Simulation summary

Formula; Space group; Case; Method; Bandgap calculated with spin–orbit coupling (SOC) [eV]
PdGeS3; No. 51; temperature: 300, bands: hse06, carriers: holes, doping: 19; derived from HSE06 and from r2SCAN's bands fitted to HSE06's (with spin-orbit coupling); 2.46